{"formula": "antiferrodistortive SrTiO3", "case": "strontium vacancy, net spin 1 μB at charge -1 and 0 μB at charge -2", "xc": "DD-r2SCAN", "remark": "one charge is never the lowest (negative U); depends on the cell's size; may include a distortion of the host itself; from an extrapolated curve; such values missed their lab check", "ΔE_rel at q = -1, initial geometry q = -2 [eV]": 1.20, "S (q = -1, from the q = -2 geometry)": 44}
{"formula": "GaAs", "case": "chlorine substitutional on arsenic, net spin 1 μB at charge +1 and 0 μB at charge 0", "xc": "HISS", "remark": "one charge is never the lowest (negative U); such values missed their lab check", "ΔE_rel at q = 0, initial geometry q = +1 [eV]": 0.68}
{"formula": "rutile SnO2", "case": "sulfur substitutional on oxygen, net spin 1 μB at charge +1 and 0 μB at charge 0", "xc": "HSE06 hybrid DFT", "remark": "one charge is never the lowest (negative U); such values missed their lab check", "ΔE_rel at q = +1, initial geometry q = 0 [eV]": 0.83, "S (q = +1, from the q = 0 geometry)": 27, "effective phonon energy ħΩ in charge state +1, along the +1/0 configuration coordinate [meV]": 23, "ΔE_rel at q = 0, initial geometry q = +1 [eV]": 0.87, "S (q = 0, from the q = +1 geometry)": 31, "effective phonon energy ħΩ in charge state 0, along the +1/0 configuration coordinate [meV]": 22}
{"formula": "4H-SiC", "case": "hydrogen–oxygen defect pair (H_i–O_C), on the hexagonal site of C, net spin 0 μB at charge +3 and 1 μB at charge +2", "xc": "HSE06 hybrid DFT", "remark": "one charge is never the lowest (negative U); the pair isn't bound at some charges; such values missed their lab check", "ΔE_rel at q = +3, initial geometry q = +2 [eV]": 0.93, "ΔE_rel at q = +2, initial geometry q = +3 [eV]": 0.66}
{"formula": "ZnTe", "sg": "F-43m", "case": "vacancy of Zn, net spin 0 μB at charge 0 and 1 μB at charge -1", "xc": "HISS", "remark": "the spin is unsure; from an extrapolated curve; such values missed their lab check", "ΔE_rel at q = 0, initial geometry q = -1 [eV]": 0.92}
{"formula": "zircon-type HfSiO4", "case": "nitrogen substitutional on oxygen, net spin 2 μB at charge +3 and 1 μB at charge +2, in a metastable form at charge +2", "xc": "HSE06 hybrid DFT", "remark": "one charge is never the lowest (negative U); the same atoms are lower as another defect; the spin is unsure; such values missed their lab check", "ΔE_rel at q = +3, initial geometry q = +2 [eV]": 1.64, "S (q = +3, from the q = +2 geometry)": 54, "effective phonon energy ħΩ in charge state +3, along the +3/+2 configuration coordinate [meV]": 26, "ΔE_rel at q = +2, initial geometry q = +3 [eV]": 1.98, "S (q = +2, from the q = +3 geometry)": 47, "effective phonon energy ħΩ in charge state +2, along the +3/+2 configuration coordinate [meV]": 38}
{"formula": "HfO2", "sg": "Pca21", "case": "In on Hf's site, net spin 0 μB at charge -1 and 1 μB at charge -2", "xc": "DD-r2SCAN", "remark": "one charge is never the lowest (negative U); from an extrapolated curve; such values missed their lab check", "ΔE_rel at q = -2, initial geometry q = -1 [eV]": 0.93, "S (q = -2, from the q = -1 geometry)": 23}
{"formula": "ZnO", "case": "bismuth substitutional on zinc, net spin 0 μB at charge +3 and 1 μB at charge +2", "xc": "HISS", "remark": "such values missed their lab check", "ΔE_rel at q = +3, initial geometry q = +2 [eV]": 1.27, "ΔE_rel at q = +2, initial geometry q = +3 [eV]": 1.30}
{"formula": "beta-Si3N4", "case": "germanium–carbon defect pair (Ge_Si–C_Si), net spin 0 μB at charge 0 and 1 μB at charge -1, in a metastable form at charge 0", "xc": "r2SCAN meta-GGA", "remark": "from an extrapolated curve; such values missed their lab check", "ΔE_rel at q = -1, initial geometry q = 0 [eV]": 2.06, "S (q = -1, from the q = 0 geometry)": 47}
{"formula": "alpha-quartz SiO2", "sg": "P3221", "case": "B on Si's site next to Ge on Si's site, net spin 1 μB at charge -2 and 0 μB at charge -3, in a metastable form at charge -3", "xc": "DD-r2SCAN", "remark": "one charge is never the lowest (negative U); the pair isn't bound at some charges; an unsure charge correction; such values missed their lab check", "ΔE_rel at q = -2, initial geometry q = -3 [eV]": 2.24, "ΔE_rel at q = -3, initial geometry q = -2 [eV]": 2.62}
{"formula": "monoclinic Ga2O3", "case": "vacancy–titanium defect pair (V_O–Ti_Ga), on the Ga site with 6 O neighbours at a mean 2.00 Å and the O site with 3 Ga neighbours at a mean 1.87 Å, net spin 0 μB at charge +1 and 1 μB at charge 0", "xc": "HSE06 hybrid DFT", "remark": "the pair isn't bound at some charges; such values missed their lab check", "ΔE_rel at q = +1, initial geometry q = 0 [eV]": 1.08, "S (q = +1, from the q = 0 geometry)": 24, "effective phonon energy ħΩ in charge state +1, along the +1/0 configuration coordinate [meV]": 39, "ΔE_rel at q = 0, initial geometry q = +1 [eV]": 1.15, "S (q = 0, from the q = +1 geometry)": 26, "effective phonon energy ħΩ in charge state 0, along the +1/0 configuration coordinate [meV]": 39}
{"formula": "bixbyite In2O3", "sg": "Ia-3", "case": "Na on In's site, on the In site with 6 O neighbours at a mean 2.19 Å, net spin 1 μB at charge +1 and 0 μB at charge 0", "xc": "HSE06 hybrid DFT", "remark": "the same atoms are lower as another defect; from an extrapolated curve; such values missed their lab check", "ΔE_rel at q = +1, initial geometry q = 0 [eV]": 0.86, "S (q = +1, from the q = 0 geometry)": 28}
{"formula": "rutile TiO2", "sg": "P42/mnm", "case": "platinum substitutional on titanium, net spin 0 μB at charge 0 and 1 μB at charge -1", "xc": "DD-r2SCAN", "remark": "depends on the cell's size; such values missed their lab check", "ΔE_rel at q = 0, initial geometry q = -1 [eV]": 0.74, "S (q = 0, from the q = -1 geometry)": 16, "effective phonon energy ħΩ in charge state 0, along the 0/-1 configuration coordinate [meV]": 36, "effective phonon energy ħΩ in charge state -1, along the 0/-1 configuration coordinate [meV]": 29}
{"formula": "α-quartz GeO2", "sg": "P3121", "case": "interstitial H, net spin 0 μB at charge +1 and 1 μB at charge 0", "xc": "HISS", "remark": "one charge is never the lowest (negative U); such values missed their lab check", "ΔE_rel at q = +1, initial geometry q = 0 [eV]": 2.69, "S (q = +1, from the q = 0 geometry)": 100, "effective phonon energy ħΩ in charge state +1, along the +1/0 configuration coordinate [meV]": 24, "effective phonon energy ħΩ in charge state 0, along the +1/0 configuration coordinate [meV]": 23, "free-to-bound emission linewidth at 0 K (hole capture in charge state 0) [eV]": 0.60}
{"formula": "AlN", "case": "hafnium substitutional on aluminum, net spin 0 μB at charge +1 and 1 μB at charge 0", "xc": "DD-r2SCAN", "remark": "such values missed their lab check", "ΔE_rel at q = +1, initial geometry q = 0 [eV]": 1.16, "S (q = +1, from the q = 0 geometry)": 25, "effective phonon energy ħΩ in charge state +1, along the +1/0 configuration coordinate [meV]": 41, "ΔE_rel at q = 0, initial geometry q = +1 [eV]": 0.88, "S (q = 0, from the q = +1 geometry)": 19, "effective phonon energy ħΩ in charge state 0, along the +1/0 configuration coordinate [meV]": 39}
{"formula": "InP", "case": "phosphorus self-interstitial, net spin 0 μB at charge +1 and 1 μB at charge 0", "xc": "r2SCAN meta-GGA", "remark": "a lower electronic state was found; from an extrapolated curve; such values missed their lab check", "ΔE_rel at q = 0, initial geometry q = +1 [eV]": 0.96}
{"formula": "ordered Hf0.5Zr0.5O2", "sg": "Pc", "case": "rhodium substitutional on hafnium, net spin 1 μB at charge -4 and 0 μB at charge -5, in a metastable form at charge -5", "xc": "DD-r2SCAN", "remark": "it has rearranged away from the named sites; one charge is never the lowest (negative U); such values missed their lab check", "ΔE_rel at q = -4, initial geometry q = -5 [eV]": 1.17, "S (q = -4, from the q = -5 geometry)": 41, "effective phonon energy ħΩ in charge state -4, along the -4/-5 configuration coordinate [meV]": 24, "ΔE_rel at q = -5, initial geometry q = -4 [eV]": 1.15, "S (q = -5, from the q = -4 geometry)": 38, "effective phonon energy ħΩ in charge state -5, along the -4/-5 configuration coordinate [meV]": 25}
{"formula": "cubic Sc2O3", "case": "magnesium substitutional on scandium, on the Sc site with 6 O neighbours at a mean 2.12 Å, net spin 1 μB at charge 0 and 0 μB at charge -1, in a metastable form at charge 0", "xc": "DD-r2SCAN", "remark": "the same atoms are lower as another defect; from an extrapolated curve; such values missed their lab check", "ΔE_rel at q = 0, initial geometry q = -1 [eV]": 1.18, "S (q = 0, from the q = -1 geometry)": 25}
{"formula": "CuAu-type In0.5Ga0.5As", "case": "silver substitutional on gallium, net spin 1 μB at charge -1 and 0 μB at charge -2", "xc": "HSE06 hybrid DFT", "remark": "such values missed their lab check", "ΔE_rel at q = -1, initial geometry q = -2 [eV]": 0.09, "S (q = -1, from the q = -2 geometry)": 7.0, "effective phonon energy ħΩ in charge state -1, along the -1/-2 configuration coordinate [meV]": 11, "ΔE_rel at q = -2, initial geometry q = -1 [eV]": 0.09, "S (q = -2, from the q = -1 geometry)": 7.3, "effective phonon energy ħΩ in charge state -2, along the -1/-2 configuration coordinate [meV]": 11}
{"formula": "monoclinic ZrO2", "sg": "P21/c", "case": "As on O's site, on the O site with 3 Zr neighbours at a mean 2.09 Å, net spin 1 μB at charge 0 and 0 μB at charge -1", "xc": "HSE06 hybrid DFT", "remark": "it has rearranged away from the named sites; one charge is never the lowest (negative U); such values missed their lab check", "ΔE_rel at q = 0, initial geometry q = -1 [eV]": 0.89, "S (q = 0, from the q = -1 geometry)": 22, "effective phonon energy ħΩ in charge state 0, along the 0/-1 configuration coordinate [meV]": 32, "ΔE_rel at q = -1, initial geometry q = 0 [eV]": 0.91, "S (q = -1, from the q = 0 geometry)": 22, "effective phonon energy ħΩ in charge state -1, along the 0/-1 configuration coordinate [meV]": 34}
{"formula": "2H-WSe2", "case": "tungsten vacancy, net spin 2 μB at charge -2 and 1 μB at charge -3", "xc": "HISS", "remark": "the spin is unsure; an unsure charge correction; such values missed their lab check", "ΔE_rel at q = -2, initial geometry q = -3 [eV]": 0.03, "S (q = -2, from the q = -3 geometry)": 2.9, "effective phonon energy ħΩ in charge state -2, along the -2/-3 configuration coordinate [meV]": 12, "ΔE_rel at q = -3, initial geometry q = -2 [eV]": 0.07, "S (q = -3, from the q = -2 geometry)": 6.0, "effective phonon energy ħΩ in charge state -3, along the -2/-3 configuration coordinate [meV]": 11}
{"formula": "sapphire (Al2O3)", "case": "interstitial platinum atom, net spin 1 μB at charge +3 and 0 μB at charge +2", "xc": "HSE06 hybrid DFT", "remark": "the same atoms are lower as another defect; such values missed their lab check", "ΔE_rel at q = +3, initial geometry q = +2 [eV]": 1.54, "S (q = +3, from the q = +2 geometry)": 26, "effective phonon energy ħΩ in charge state +3, along the +3/+2 configuration coordinate [meV]": 50, "ΔE_rel at q = +2, initial geometry q = +3 [eV]": 1.68, "S (q = +2, from the q = +3 geometry)": 29, "effective phonon energy ħΩ in charge state +2, along the +3/+2 configuration coordinate [meV]": 51}
{"formula": "Si", "case": "silicon–germanium defect pair (Si_i–Ge_Si), net spin 1 μB at charge +1 and 0 μB at charge 0, in a metastable form at charge 0", "xc": "DD-r2SCAN", "remark": "one charge is never the lowest (negative U); it has rearranged away from the named sites; such values missed their lab check", "ΔE_rel at q = +1, initial geometry q = 0 [eV]": 0.46, "ΔE_rel at q = 0, initial geometry q = +1 [eV]": 0.22}
{"formula": "GaSb", "case": "antimony vacancy, net spin 1 μB at charge 0 and 0 μB at charge -1", "xc": "r2SCAN meta-GGA", "remark": "one charge is never the lowest (negative U); the same atoms are lower as another defect; from an extrapolated curve; such values missed their lab check", "ΔE_rel at q = 0, initial geometry q = -1 [eV]": 0.30}